First-principles data

formula, space group, method, result
AuSnTe, P2_13, hybrid DFT (HSE06), calculated band gap 0.00 eV
Gd(NO3)3, P2_1/c, r²SCAN+rVV10, average volume of gadolinium atoms by Bader partitioning 13.8 Å3; average volume of nitrogen atoms by Bader partitioning 5.7 Å3; average volume of oxygen atoms by Bader partitioning 14.5 Å3
In2Ge3Br8, C2/m, r²SCAN+rVV10, per-atom electron population of the occupied Br(4p) states 5.3; centre of gravity of the occupied Br 4p states with respect to the top of the valence band -2.95 eV
La2ScAgO, P4/mmm, DFT (r2SCAN), ρλ product along the least favorable axis 22.0 ×10⁻¹⁶ Ω m²; current spin polarisation P -7 %